A neutral vacant selenium site (Va$_\text{Se}$) (6-fold site) in monoclinic Zr$_5$P$_2$Se$_4$ [C2/m, monoclinic] (33-atom cell, from the pure elements) was studied in HSE06+D3(BJ) (remark: doubtful: it includes the strain energy of another functional's geometry), where its formation energy E$_f$ equals 5.27 eV.
Within r2SCAN, monoclinic RbKGe$_2$H$_6$ [Pm, monoclinic] is found to have a reciprocal of the direction-averaged inverse hole effective mass of 1.127 m_e, a polycrystalline shear modulus in the Voigt-Reuss-Hill approximation of 7.48 GPa, a Hill-averaged Young's modulus of 18.66 GPa, a mixing energy relative to KGeH$_3$ and RbGeH$_3$ in the P21/m structure of 2.270 meV per atom, a Hill-averaged Poisson ratio of 0.247 and a polycrystalline P-wave velocity of 2.950 km/s.
Within LAK, a neutral titanium-on-tantalum antisite (Ti$_\text{Ta}$) in rhombohedral titanium tantalum niobium carbide Ti$_2$TaNbC$_4$ [R$\bar{3}$m, rhombohedral] (32-atom cell) is found to have a N(E) within ~0.4 eV of E$_F$ of 0.270 states/eV per atom.
Experiment gives undoped La3CuGeS7 (hexagonal, P63) a band gap of 2.57 eV (approximate). A cadmium substitutional on copper (Cd$_\text{Cu}$) in hexagonal La$_3$CuGeS$_7$ [P6$_3$, hexagonal] (1 in 4) was studied in PBEsol, where its calculated max. energy gap near E$_F$ equals 1.745 eV and its calculated HOMO-LUMO energy gap ΔE$_{HL}$ equals 0.000 eV.
A neutral zirconium-on-aluminum antisite (Zr$_\text{Al}$) (next to 5 Al, 8 Cu and 1 Zr) in monoclinic ZrCu$_7$Al$_5$ intermetallic [Cm, monoclinic] (26-atom cell, from the pure elements) was studied in PBEsol, where its formation energy E$_f$ equals 0.79 eV.
The (11-20) surface of V2SnO6 [P-31m] (9.7 Å film) was studied in r2SCAN, where its surface formation energy equals 0.92 J m⁻².
Within LDA, neutral boron at an interstitial site (B$_\text{i}$) in triclinic Ag$_4$Al$_3$ intermetallic [P1, triclinic] (28-atom cell) is found to have a N(E) within ~0.4 eV of E$_F$ of 0.287 states/eV per atom.
Within PBEsol+DMFT, a sheet of NbMn2S6 [C2/m] (1 layer) is found to have a max. long-lived d moment (PM state) of 2.730 Bohr magnetons and a largest equal-time local magnetic moment of any d shell of 3.047 Bohr magnetons.